Simulation summary

According to DFT-r2SCAN, a nearest-neighbor V_B–C_N pair in boron nitride in F-43m (charge -2) has a Bader charge of B (mean over 3 atoms 1.9 Å from the defect's centre) of 2.12 e, a Bader charge of N (mean over 3 atoms 2.1 Å from the defect's centre) of -2.14 e, a Bader charge of B (mean over 3 atoms 2.7 Å from the defect's centre) of 2.20 e, a Bader charge of N (mean over 3 atoms 3.2 Å from the defect's centre) of -2.15 e and a Bader charge of B (mean over 3 atoms 3.2 Å from the defect's centre) of 2.20 e.